{"compound": "monoclinic hafnium(IV) oxide", "system": "Br_O, +2 charge state, spin-1/2, at the O site with 3 Hf neighbors at an average distance of 2.08 Å, near-C1 symmetry", "method": "PBEsol on HSE06 geometries", "remark": "this charge is never the stable one", "summed spin population Σρ(Br) [electrons]": 0.29, "summed spin population Σρ(Hf) [electrons]": 0.01, "summed spin population Σρ(O) [electrons]": 0.70}